Ca3ZnMnO6 (R-3c)
functional: r2SCAN+U
Ca root mean square displacement (1D RMSD) at 298 K: 0.075 Å
Zn root mean square displacement (1D RMSD) at 298 K: 0.082 Å
Mn root mean square displacement (1D RMSD) at 298 K: 0.057 Å
O root mean square displacement (1D RMSD) at 298 K: 0.083 Å

La2CrSbO7 (Imma)
functional: r2SCAN+U
La root mean square displacement (1D RMSD) at 298 K: 0.079 Å
Cr root mean square displacement (1D RMSD) at 298 K: 0.059 Å
Sb root mean square displacement (1D RMSD) at 298 K: 0.051 Å
O root mean square displacement (1D RMSD) at 298 K: 0.075 Å

Pd3S (Cmcm)
functional: r2SCAN
Pd root mean square displacement (1D RMSD) at 298 K: 0.095 Å
S root mean square displacement (1D RMSD) at 298 K: 0.082 Å

Gd3BiO7 (Cmcm)
functional: r2SCAN
Gd root mean square displacement (1D RMSD) at 298 K: 0.072 Å
Bi root mean square displacement (1D RMSD) at 298 K: 0.055 Å
O root mean square displacement (1D RMSD) at 298 K: 0.086 Å

L12 NbRu3 (Pm-3m)
functional: r2SCAN
Nb root mean square displacement (1D RMSD) at 298 K: 0.069 Å
Ru root mean square displacement (1D RMSD) at 298 K: 0.062 Å

AuGa (Pnma)
functional: r2SCAN
Au root mean square displacement (1D RMSD) at 298 K: 0.105 Å
Ga root mean square displacement (1D RMSD) at 298 K: 0.106 Å

AgAlTeSe (Cc)
functional: r2SCAN+rVV10
Ag root mean square displacement (1D RMSD) at 298 K: 0.179 Å
Al root mean square displacement (1D RMSD) at 298 K: 0.119 Å
Te root mean square displacement (1D RMSD) at 298 K: 0.127 Å
Se root mean square displacement (1D RMSD) at 298 K: 0.127 Å

Ca2V2O7(O2) (C2/c)
functional: r2SCAN
Ca root mean square displacement (1D RMSD) at 298 K: 0.110 Å
V root mean square displacement (1D RMSD) at 298 K: 0.096 Å
O root mean square displacement (1D RMSD) at 298 K: 0.178 Å

MgTiRh4Zn2 (P4/mmm)
functional: r2SCAN
Mg root mean square displacement (1D RMSD) at 298 K: 0.076 Å
Ti root mean square displacement (1D RMSD) at 298 K: 0.073 Å
Rh root mean square displacement (1D RMSD) at 298 K: 0.067 Å
Zn root mean square displacement (1D RMSD) at 298 K: 0.073 Å

lanarkite-type Pb2O(SeO4)
functional: r2SCAN
Pb root mean square displacement (1D RMSD) at 298 K: 0.123 Å
Se root mean square displacement (1D RMSD) at 298 K: 0.113 Å
O root mean square displacement (1D RMSD) at 298 K: 0.162 Å

Ti3V2O9 (C2/c)
functional: r2SCAN+U
Ti root mean square displacement (1D RMSD) at 298 K: 0.067 Å
V root mean square displacement (1D RMSD) at 298 K: 0.059 Å
O root mean square displacement (1D RMSD) at 298 K: 0.070 Å

CsO3 (cesium ozonide) (P2_1/c)
functional: r2SCAN
Cs root mean square displacement (1D RMSD) at 298 K: 0.178 Å
O root mean square displacement (1D RMSD) at 298 K: 0.225 Å

PrCuIn (P-62m)
functional: r2SCAN
Pr root mean square displacement (1D RMSD) at 298 K: 0.094 Å
Cu root mean square displacement (1D RMSD) at 298 K: 0.108 Å
In root mean square displacement (1D RMSD) at 298 K: 0.094 Å

Na4TlIn3O8 (R-3m)
functional: r2SCAN
Na root mean square displacement (1D RMSD) at 298 K: 0.102 Å
Tl root mean square displacement (1D RMSD) at 298 K: 0.069 Å
In root mean square displacement (1D RMSD) at 298 K: 0.067 Å
O root mean square displacement (1D RMSD) at 298 K: 0.079 Å

Zn2GeO4 (zinc germanate) (P4_122)
functional: r2SCAN
Zn root mean square displacement (1D RMSD) at 298 K: 0.074 Å
Ge root mean square displacement (1D RMSD) at 298 K: 0.058 Å
O root mean square displacement (1D RMSD) at 298 K: 0.070 Å

Y(ClO4)3 (P6_3/m)
functional: r2SCAN
Y root mean square displacement (1D RMSD) at 298 K: 0.114 Å
Cl root mean square displacement (1D RMSD) at 298 K: 0.121 Å
O root mean square displacement (1D RMSD) at 298 K: 0.164 Å